Computed values

β-Si$_3$N$_4$(0001) bearing 6.0 NH$_2$ groups and 6.0 NH groups per nm², reaction N-H* + SiPh(OMe)3 → N-SiPh(OMe)2* + MeOH (first ligand exchange), in-plane supercell area 1.50 nm²
functional: ωB97M-V//r2SCAN+rVV10
remark: not checked against measurements
adsorption energy before reaction (negative if bound): -0.80 eV
reaction energy (from the separated reactants to the separated products): -0.23 eV
reaction energy (from the separated reactants to the separated products, at the best site found): -0.30 eV
reaction energy (from the separated reactants to the adsorbed products, before desorption): -0.67 eV
desorption energy of the gaseous product: 0.45 eV

bare Mo(110), C atom (in C4H10Ga; bonded to 2 H, C and Ga, and to Mo of the surface) of reacted GaEt3 (split into C4H10Ga (on Mo) and C2H5 (on Mo)), coverage 0.89 per nm²
functional: r2SCAN+rVV10
remark: other products may be lower
shortest bond length C-H: 1.09 Å
longest bond length C-H: 1.15 Å
bond length C-C: 1.52 Å
bond length C-Ga: 2.22 Å
bond length C-Mo (to the surface): 2.34 Å
height above the adsorbate-free surface's top heavy atom: 2.6 Å

amorphous oxide with a metal composition of In:Ga:Zn = 1:3:6, Ga atom (bonded to 4 O at 1.84 to 1.90 Å), pristine, quenched model 2
functional: HSE06 on r2SCAN geometries
remark: such values missed their lab check; a learned potential made the glass
quadrupole coupling C_Q of ⁷¹Ga: 14.2 MHz

gaseous WF3⁻, triplet, anion of: tungsten trifluoride
functional: ωB97X-D3(BJ)
zero-point energy: 0.138 eV

neutral B atom interacting with a neutral Pb atom in vacuum, lowest-energy state found, with respect to the isolated atoms
functional: scalar-relativistic r2SCAN
remark: not checked against measurements
interaction energy (0.2 Å apart): 6523.5 eV
interaction energy (0.25 Å apart): 4059.8 eV
interaction energy (0.3 Å apart): 2679.2 eV
interaction energy (0.35 Å apart): 1824.6 eV
interaction energy (0.4 Å apart): 1282.9 eV
interaction energy (0.45 Å apart): 930.9 eV

hydroxylated anatase TiO$_2$ (001) (4.7 terminal OH nm⁻²) loaded with 6.2 HF nm⁻², 1.28 nm² slab cell
functional: r2SCAN+rVV10
remark: a rebuilt layer, which a real surface needn't reach
highest occupied level of the slab's upper half (relative to vacuum): -7.37 eV
lowest unoccupied level of the slab's upper half (relative to vacuum): -4.70 eV

amorphous In-Ga-Zn oxide (In:Ga:Zn = 2:1:1), metal with a share of the trapped electrons at an O vacancy holding one H (charge -1; with two electrons trapped on metals)
functional: HSE06 ΔSCF on r2SCAN geometries
remark: not checked against measurements; a learned potential made the glass; without the cell's charged background, about 0.2 eV higher per unit of positive charge; some sites may ionize in a larger cell; some sites aren't minima in HSE06; some sites include a lasting rearrangement of the glass; most sites are probably less stable than at charge +1
core-level Ga 2p binding-energy shift (relative to its element's mean in the defect-free film, mean over 7 sites where that is Ga): -0.57 eV
core-level Ga 2p binding-energy shift (relative to its element's mean in the defect-free film, lowest of 7 sites where that is Ga): -1.17 eV
core-level Ga 2p binding-energy shift (relative to its element's mean in the defect-free film, highest of 7 sites where that is Ga): 0.03 eV

a shorted capacitor of wurtzite AlN (0001) between Mo(110) electrodes, 6 cation planes thick, bcc Mo strained to fit the film, abrupt single-domain model, at the interface that the polarization points toward
functional: r2SCAN+rVV10
remark: not checked against measurements
areal density of contacts from the film's Al to the electrode's Mo: 26.4 per nm²
shortest length of contacts from the film's Al to the electrode's Mo: 2.75 Å
mean length of contacts from the film's Al to the electrode's Mo: 3.00 Å

0.5 ML O(3-fold hollow)/W(110)-(2×1), surface O atom (bonded to 3 W; level with the surface's top heavy atom; one of 8 alike)
functional: r2SCAN ΔSCF on r2SCAN+rVV10 geometries
remark: its lab check passed, but had no case like this
core-level O 1s binding energy (from the Fermi level, calibrated to one measured line): 530.49 eV

NbAl$_3$ (#139), bound O–vacancy pair, with the vacancy on the Al site,, energetically most favorable Al site, O adjacent to 4 Al and 1 Nb
functional: r2SCAN meta-GGA
remark: not checked against measurements; includes the vacancy's move to another kind of site
binding energy of interstitial O to the vacancy (positive if they attract, without zero-point energy): 0.61 eV
binding energy of interstitial O to the vacancy (positive if they attract, with zero-point energy): 0.60 eV

amorphous InZnO_x (In/Zn = 1/3), Zn atom (bonded to 4 O; 3.58 Å from the defect) at interstitial H (charge -1; as a hydroxyl; nearest metals Zn at 2.4 Å, In at 2.5 Å, Zn at 2.6 Å, In at 2.6 Å and Zn at 2.8 Å)
functional: r2SCAN meta-GGA
remark: such values missed their lab check; a learned potential made the glass; metals trap two of the electrons, and in HSE06 such forms are almost never as stable as charge +1; includes a lasting rearrangement of the glass
quadrupole coupling C_Q of ⁶⁷Zn: 44.8 MHz
field-gradient asymmetry η: 0.28

the aqueous cleavage of the Si-Si bond of SiH(OSiH3)2-SiH3 (a cluster model of silicon's native oxide) by HF, 3 further explicit waters, etchant at 1 mol/L, associative path
functional: PBE0-D3(BJ)/SMD//B3LYP-D4
remark: this method missed its lab check
Gibbs energy barrier at 25 °C (largest rise from the reactants or any minimum reached first): 90.9 kJ/mol
log10 of the Eyring rate per bond in s⁻¹ (25 °C, 1 mol/L of etchant): -3.1

CHCHCHCHC adsorbed on Si-terminated ZrSi2(021) (axes c < a < b)
functional: optB88-vdW//rev-vdW-DF2
remark: the same calculation in rev-vdW-DF2 missed its lab check
formation energy (against CH4(g) and H2(g)): 5.32 eV

gas-phase reaction GaH3(NHMe2) → GaH3 + HNMe2
functional: a collision-limit estimate on PBE0-D3(BJ)
remark: not checked against measurements
log10 of an upper bound on the high-pressure rate constant in s⁻¹ (200 °C): 5.9
log10 of an upper bound on the high-pressure rate constant in s⁻¹ (300 °C): 7.9
log10 of an upper bound on the high-pressure rate constant in s⁻¹ (400 °C): 9.2

gaseous SbI2, name: antimony diiodide
functional: PBE0-D3(BJ)//ωB97X-D3(BJ)
remark: not checked against measurements; a ground state's spin is unsure; probably a little low, as the bonds to iodine come out too short
anion vertical detachment energy: 3.37 eV

a-C:H (36 at.% H, C$_{96}$H$_{54}$), one NH3 molecule, transition-state geometry, bottleneck of one simulation cell, centered 1.77 Å from the nearest atom of the unperturbed host, shortest guest–host contact 1.65 Å (H···H)
functional: r2SCAN+rVV10
remark: the glass is a bond-switching model; for the intact gas, which may also react with the glass
Bader charge of the molecule: 0.00 e
longest bond length in the molecule: 1.016 Å
largest displacement of an atom of the glass: 0.42 Å
strain energy of the glass: 0.35 eV

anatase TiO2 with 1 Ba for Ti and 2 F for O in 8 formula units, lowest arrangement found, stress-free, space group P-42m, the ideal anatase cell's axes a ≤ b
functional: DFT-LDA
remark: not checked against measurements
lattice constant a: 3.766 Å
lattice constant b: 3.766 Å
lattice constant c: 10.568 Å
volume per formula unit: 37.47 Å³

MoN(CO) adsorbed on the Mo/N-terminated (001) surface of β-Mo$_2$N
functional: rev-vdW-DF2
net Bader charge on the adsorbate: -0.92 e
work function change on adsorption (one adsorbate per 1.08 nm²): 0.37 eV
highest harmonic wavenumber of the adsorbate: 1564 cm-1

YAl$_3$N$_4$ (#8), C replacing N (C$_{\mathrm{N}}$), chemically ordered alloy, host site 2a with 2 Al/2 Y coordination, d$_{avg}$ = 1.99 Å
functional: r2SCAN meta-GGA
remark: this charge state isn't settled
distance from the C atom to its nearest neighbour, Al (charge -1): 1.89 Å
displacement of the C atom from the lattice site (charge -1): 0.13 Å

c-BN, N vacancy (V$_{\mathrm{N}}$), charge 0, spin 1/2, about D2d symmetry, nucleus: B with 3 N at 1.53 to 1.60 Å, with the most spin, mean of 4 alike
functional: HSE06 hybrid DFT
remark: in a test radical the isotropic part was over 25% off the all-electron value
principal ¹¹B hyperfine value (smallest in size): 99.4 MHz
principal ¹¹B hyperfine value (middle in size): 102 MHz
principal ¹¹B hyperfine value (largest in size): 141 MHz
core-polarization part of the isotropic ¹¹B hyperfine coupling: -14.8 MHz

fluorinated β-Ga2O3(010), with 11.6 F per nm², reaction Ga* + 3 F* + Si(CH3)3(OCH3)(g) → Ga vacancy + GaF2(OCH3)(g) + SiF(CH3)3(g) at a top Ga atom (originally bonded to 3 F and 2 O), 1.37 nm² cell
functional: HSE06-D3(BJ)//r2SCAN+rVV10
remark: r2SCAN+rVV10 missed its lab check on which materials etch; the surface is metastable, as it has a lower form
overall reaction energy per atom removed: 4.04 eV

gaseous Mo(acac)2⁺, quartet, cation of: bis(acetylacetonato)molybdenum
functional: ωB97X-D3(BJ)
zero-point energy: 6.185 eV

N_O in amorphous In-Ga oxide (In:Ga = 1:1), at the position of a host O atom formerly bound to Ga (1.85 Å), Ga (1.88 Å) and Ga (2.04 Å)
functional: HISS
remark: a learned potential made the glass; not checked against measurements, and a related check on crystals missed; a single hole may be bound too weakly; one site in one model
transition level below conduction band (+1/0): 0.70 eV
transition level below conduction band (0/-1): 0.91 eV
transition level above valence band (+1/0): 3.02 eV
transition level above valence band (0/-1): 2.81 eV

polar orthorhombic (Pca21) HfO2 with Al on 6.25% of the cation sites and Nb on 6.25% of the cation sites, stress-free, one quasi-random Hf28Al2Nb2O64 cell, single domain, axis 1 the long one and 3 along the polarization as counted from fluorite
functional: DFT (PBEsol)
remark: not checked against measurements
elastic constant C44: 85 GPa
elastic constant C55: 78 GPa
elastic constant C66: 118 GPa

neutral Na atom interacting with a neutral Ti atom in vacuum, b = 0 trajectory on the lowest electronic state found, as a function of relative translational energy
functional: scalar-relativistic ωB97M-V
remark: not checked against measurements
distance of closest approach (at 1000 eV): 0.4104 Å
distance of closest approach (at 3000 eV): 0.254 Å

layered hexagonal Al$_{0.67}$Sc$_{0.33}$N kept flat, O substituting on 12.5% of the anion sites, with vacancies on 4.17% of the cation sites compensating, zero stress, one Al$_{30}$Sc$_{16}$N$_{42}$O$_6$ special quasirandom structure (SQS)
functional: r2SCAN meta-GGA
remark: not checked against measurements
lattice constant a: 3.433 Å
lattice constant c: 4.279 Å

4H-SiC (#186), N–N defect pair (N$_{\mathrm{C}}$–N$_{\mathrm{i}}$), 4H polytype, charge +1, spin 1/2, on the quasi-cubic site of C, about Cs symmetry, nucleus: N with 1 C at 1.38 Å and 2 Si at 1.67 to 1.72 Å, part of the defect, 1.38 Å from the atom with the most spin
functional: HSE06 hybrid DFT
principal ¹⁴N hyperfine value (smallest in size): 6.29 MHz
principal ¹⁴N hyperfine value (middle in size): -6.67 MHz
principal ¹⁴N hyperfine value (largest in size): -6.87 MHz
core-polarization part of the isotropic ¹⁴N hyperfine coupling: -3.34 MHz

bare Ir(111), surface Ir atom (bonded to 9 Ir, and to Cl of the adsorbate; level with the adsorbate-free surface's top heavy atom; one of 5 alike) beside reacted WCl6 (split into Cl5W (on Ir) and Cl (on Ir)), coverage 0.98 per nm²
functional: r2SCAN ΔSCF on r2SCAN+rVV10 geometries
remark: its lab check passed, but had no case like this; other products may be lower
core-level Ir 4f7/2 binding energy (from the Fermi level, calibrated to one measured line): 60.51 eV
core-level Ir 4f7/2 binding-energy shift (relative to the substrate's own line): -0.30 eV
initial-state part of the Ir 4f7/2 shift (relative to the substrate's own line): -0.32 eV
final-state (screening) part of the Ir 4f7/2 shift (relative to the substrate's own line): 0.02 eV

ZnS (#216), mode I cleavage on (110)
functional: r2SCAN meta-GGA
remark: this method missed its lab check; leaves out plastic flow and lattice trapping
Griffith mode-I fracture toughness (lowest over the crack front's directions): 0.323 MPa m^0.5
Griffith mode-I fracture toughness (highest over the crack front's directions): 0.355 MPa m^0.5

clean (111)-oriented platinum surface, one impact of a neutral 4 eV Xe atom, target at 0 K, bombarded at 45° to the normal, line of incidence 1.37 and 0.74 Å from two Pt atoms in the top surface plane, when the incident particle experiences the largest force
functional: r2SCAN meta-GGA
remark: not checked against measurements; one trajectory, not a mean
potential energy (relative to the slab at rest and the projectile far away): 1.63 eV

the gas-phase dissociative electron attachment e⁻ + HiPr-fmd → CH3CHNHCHNCH(CH3)2 + CH3⁻, parent molecule: N,N'-diisopropylformamidine
functional: B2GP-PLYP-D3(BJ)//ωB97X-D3(BJ)
remark: not checked against measurements
thermochemical threshold energy at 0 K: 3.43 eV

(2×1) Ge(100) with one hydrogen atom chemisorbed on each atom of the surface dimers, etch step (*Ge)2(*GeH)GeF + HF(g) + NH3(g) → (*Ge)(*GeH)GeF2 + *GeH + NH3(g) (HF breaking the Ge-Ge back bond, with NH3 as the proton's relay), A$_{cell}$ = 1.28 nm²
functional: r2SCAN+rVV10
remark: this method missed its lab check on barriers; a higher saddle may lie on the way; the saddle covers only a later part of the step; the saddle covers only part of the step
reverse barrier (from the adsorbed products): 0.57 eV